| Formula | Symmetry | Theory | Result |
|---|---|---|---|
| VCdI4 | C2/m | r2SCAN+D3(BJ) | volume 34.3 Å³/atom |
| BaCaZnNSb | P21/m | r2SCAN | hole mass (harmonic mean over directions) 0.233 m_e; energy of mixing from Ca2ZnNSb and Ba2ZnNSb in the P21/m structure -12.73 meV/atom |